Computed values

Q: What does derived from AFQMC on cohesion (with the RPA's size correction) give for γ-tricalcium orthophosphate?
A: The correlation contribution to E_coh is 1.94 eV/atom.

Q: What does derived from AFQMC on cohesion (with the RPA's size correction) give for CaGe2O5 (No. 2)?
A: The correlation contribution to E_coh is 2.05 eV/atom.

Task: estimate the derived from AFQMC on cohesion (with the RPA's size correction) result for ordered Mg0.25Zn0.75S (No. 215).
Answer: correlation contribution to E_coh 1.14 eV/atom

Task: estimate the derived from AFQMC on cohesion (with the RPA's size correction) result for Mg2O(SO4) (No. 12).
Answer: correlation contribution to E_coh 1.82 eV/atom

Q: What does derived from AFQMC on cohesion (with the RPA's size correction) give for AgCuCdSiS4 (No. 82)?
A: The correlation contribution to E_coh is 1.62 eV/atom.

Task: estimate the derived from AFQMC on cohesion (with the RPA's size correction) result for LiSi2N3 (No. 36).
Answer: correlation contribution to E_coh 2.05 eV/atom